Computed values

Task: estimate the GGA-PBEsol result for a 2D form of MoSSe.
Answer: min. optical phonon freq. at Γ (imag. as negative) 206.4 cm^-1

Task: estimate the r²SCAN result for tetragonal Pb3Sr2BaO9 [#123].
Answer: calculated energy gap 0.0 eV

Task: estimate the PBE+D3(BJ) result for hexagonal MoSnS4 [#187] (ε_biax = +1.5% in the (0001) plane, all other strains zero).
Answer: energy relative to the unstrained structure 6.088 meV atom⁻¹ and average in-plane stress (σ_xx + σ_yy)/2 (tensile > 0) 3.324 GPa

Task: estimate the revPBE result for tetragonal MnMgTe2 [#115] (remark: not the ground state).
Answer: ΔH_f -0.5 eV per atom

Task: estimate the LDA result for monoclinic In2ScYN4 [#10].
Answer: average electron effective mass 0.33 m₀

Q: What does r²SCAN give for tetragonal Sn4Ag3 [#139]?
A: The density ρ is 8.237 g/cm3, the average nearest-neighbor distance ⟨d_NN⟩ is 2.995 Å, the a-axis length is 3.170 Å, the c lattice constant is 32.05 Å and the mean distance between the Sn site and its first-shell neighbors is 3.375 Å.

Task: estimate the GGA-PBE result for Pt2Pd2GeSi [Cm].
Answer: N(E) within ~0.4 eV of E_F 0.322 states/eV per atom

Q: What does GGA-PBE give for tetragonal Ga2Zn [#123]?
A: The density ρ is 6.197 g/cm3, the average nearest-neighbor distance ⟨d_NN⟩ is 2.656 Å, the a-axis length is 2.960 Å, the c lattice constant is 6.265 Å and the Zn-site bond length averaged over the 12 nearest neighbours is 2.843 Å.

Q: What does HSE give for trigonal MnLi2N2 [#164] (ε = +1.5% along [1-100], all other strain components zero)?
A: The maximum local spin moment is 3.173 μ_B.

Q: What does PW91+SOC give for fcc Cu?
A: The N(E) within ~0.2 eV of E_F is 0.302 states/eV per atom and the average Fermi velocity is 10.98 10⁵ m/s.

Task: estimate the rigid-ion Morse (force field) result for monoclinic SnSi2O6 [#5].
Answer: average volume per atom 15 Å³/atom

Task: estimate the MACE-MPA-0 (machine-learned potential) result for orthorhombic NiFe4 [#69] (remark: without LO-TO splitting).
Answer: top zone-centre optical mode 265 cm^-1

Task: estimate the PBE+D3(BJ) result for Mo4S5Se3 [Pm].
Answer: a-axis length 5.529 Å, lattice constant b 3.196 Å, c lattice constant 12.36 Å, density ρ 5.937 g/cm3, average nearest-neighbor distance ⟨d_NN⟩ 2.428 Å and conventional unit cell angle β 90.48 deg

Q: What does GGA-PBE give for a 2D form of Hf2Se3S (+1.6% uniaxial strain along the shortest lattice vector)?
A: The average electron effective mass is 0.35 m₀.

Task: estimate the GGA-PBE result for wurtzite CdSe (+1% uniaxial strain parallel to [0001]).
Answer: energy relative to the unstrained structure 0.541 meV atom⁻¹ and uniaxial stress σ (positive in tension) 0.575 GPa

Q: What does SCAN give for rhombohedral Au3AsSe3 [#161]?
A: The ΔH_f is -0.1 eV per atom.

Task: estimate the GFN1-xTB (tight binding) result for hexagonal W3NbS8 [#187] ((0001) biaxial strain, ε = -2.4%) (remark: doubtful: the average over energy may be far from the value at the Fermi level itself, and can even change the other way).
Answer: N(E) within ~0.4 eV of E_F 0.271 states/eV per atom

Task: estimate the LDA result for PtPdSi2 [Pmn21] (+1.6% biaxial strain in the (001) plane, other dimensions held).
Answer: average nearest-neighbor distance ⟨d_NN⟩ 2.427 Å, d_min(Pt–first shell) 2.437 Å and longest Pt bond length in the first coordination shell 2.912 Å

Task: estimate the GGA-PBE result for tetragonal Sc2HgNaTe4 [#123] (remark: without LO-TO splitting).
Answer: top zone-centre optical mode 209 cm^-1

Q: What does PET-OMat-S (machine-learned potential) give for FeAu7 [I4/mmm] (+1% uniaxial strain along [110])?
A: The energy relative to the unstrained structure is 0.106 meV atom⁻¹ and the uniaxial stress σ (positive in tension) is 0.218 GPa.

Task: estimate the r²SCAN result for Nb2RuCu [P4/mmm].
Answer: average volume per atom 15 Å³/atom

Q: What does GGA-PBEsol give for chalcopyrite AlCuSe2?
A: The hole eff. mass (directional harmonic avg.) is 0.310 m₀.

Task: estimate the GGA-PBE result for cubic ZnCuAs [#216] ((001) biaxial strain, ε = +2%).
Answer: average volume per atom 18 Å³/atom

Task: estimate the BLYP result for tetragonal AlNiCoTi [#99].
Answer: N(E) within ~0.2 eV of E_F 0.861 states/eV per atom, average Fermi velocity 2.618 10⁵ m/s, spin polarisation in the vicinity of the Fermi level 2.52 % and maximum local spin moment 0.562 μ_B